1. freestanding (010)-oriented monoclinic ZrO2 (P21/c) thin film with a thickness of 3 cation layers, nothing adsorbed on either face: r²SCAN+rVV10 (remark: not checked against measurements; it may have no barrier to the lower form; only metastable) surface stress along the cell's 5.13 Å edge (positive if tensile) 0.91 N/m, surface stress perpendicular to the cell's 5.13 Å edge (positive if tensile) 0.29 N/m, magnitude of the shear surface stress along the cell's 5.13 Å edge 0.76 N/m